Calculated properties

[r²SCAN] CaMg3Zn intermetallic in P2_1/m: nearest neighbours (Mg–Zn) = 2.79 Å, nearest neighbours (Ca–Zn) = 3.08 Å
[r²SCAN] LaPd4Cu intermetallic in P-6m2: shear modulus = 45.0 GPa, Young's modulus = 121 GPa, Poisson ratio = 0.35, density = 9.70 g/cm³, hydrostatic bulk modulus = 135 GPa, universal anisotropy index = 0.38